Calculated properties

VMo3N4 (P2/m), cell parameters taken from NbMo3N4 / DFT (r2SCAN) / mean distance to the nearest neighbour: 2.163 Å / mean distance from the V site to its 6 nearest neighbours: 2.145 Å
matlockite (PbFCl), ε_biax = -2.25% in the (001) plane, all other strains zero / DFT (PBEsol) / mean distance to the nearest neighbour: 2.661 Å / shortest distance from Cl to its first shell of neighbours: 2.998 Å / longest distance from Cl to its first shell of neighbours: 3.484 Å
SrC2N2Se2 (C2/c), cell parameters taken from SrC2N2S2 / DFT (r2SCAN) / mean distance to the nearest neighbour: 1.558 Å / mean distance from the Se site to its first shell of neighbours: 1.771 Å
VAuZn2 (P4/mmm), on the lattice of MnAuZn2 / DFT (PBEsol) / mean distance to the nearest neighbour: 2.663 Å / mean distance from the V site to its 12 nearest neighbours: 2.687 Å